| crystal | symmetry | system | theory | remark | nominal tensile strain at the stress maximum [%] |
|---|---|---|---|---|---|
| cubic Ag (silver) | Fm3̄m, no. 225 | tensile axis ∥ [111], all other σij = 0 | DFT-r2SCAN | not checked against measurements; in r2SCAN an instability sets in before the peak | 21.3 |
| tetragonal NbP (niobium phosphide) | I4₁md, no. 109 | NbAs-type phase, stretched in the [001] direction under uniaxial stress conditions | DFT-r2SCAN | not checked against measurements | 32.5 |
| orthorhombic PtSi (platinum silicide) | Pnma, no. 62 | MnP-type phase, cell edges b < a < c, stretched along [001] with zero transverse and shear stresses | DFT-r2SCAN | not checked against measurements; in r2SCAN the structure is unstable, or nearly so, even before it's strained; earlier instabilities weren't tested | 12.5 |
| orthorhombic Cu₃Sn | Pmmn, no. 59 | D0a, cell axes b < c < a, [100] uniaxial tensile loading, transverse and shear stresses relaxed | DFT-r2SCAN | not checked against measurements | 10 |
| hexagonal WSe₂ (tungsten diselenide) | P6₃/mmc, no. 194 | 2H, uniaxial tensile stress along [101̄0] | r2SCAN+rVV10 | not checked against measurements | 27.5 |
| hexagonal SiC (silicon carbide) | P6₃mc, no. 186 | WZ, [21̄1̄0] tension, other σij = 0 | DFT-r2SCAN | not checked against measurements | 27.5 |
| tetragonal RuO₂ (ruthenium dioxide) | P4₂/mnm, no. 136 | rutile-type, pulled along [001] with all other stress components at zero | DFT-PBEsol | not checked against measurements; in r2SCAN an instability sets in before the peak | 20 |
| Hf | P63/mmc | in tension along [10-10], other stresses relaxed | DFT-PBEsol | not checked against measurements; in r2SCAN an instability sets in before the peak | 22.5 |
| BeTe | F-43m | in tension along [100], other stresses relaxed | DFT-PBEsol | not checked against measurements; in r2SCAN an instability sets in before the peak | 45 |
| hexagonal Zr (zirconium) | P6₃/mmc, no. 194 | tensile axis ∥ [21̄1̄0], all other σij = 0 | DFT-PBEsol | not checked against measurements | 3.8 |
| cubic ZrN (zirconium nitride) | Fm3̄m, no. 225 | tensile axis ∥ [110], all other σij = 0 | DFT-r2SCAN | not checked against measurements; in r2SCAN an instability sets in before the peak | 37.5 |
| Ni2Al3 | P-3m1 | D513 structure, in tension along [10-10], other stresses relaxed | DFT-PBEsol | not checked against measurements | 17.5 |
| cubic NbN (niobium nitride) | Fm3̄m, no. 225 | tensile axis ∥ [211], all other σij = 0 | DFT-PBEsol | not checked against measurements; in r2SCAN the structure is unstable, or nearly so, even before it's strained; earlier instabilities weren't tested | 25 |
| NbSi2 | P6222 | C40 structure, in tension along [0001], other stresses relaxed | DFT-PBEsol | not checked against measurements; in r2SCAN an instability sets in before the peak | 20 |
| cubic Y₂O₃ (yttrium oxide) | Ia3̄, no. 206 | bixbyite (Ia-3), pulled along [110], other stress components allowed to relax | DFT-r2SCAN | not checked against measurements | 17.5 |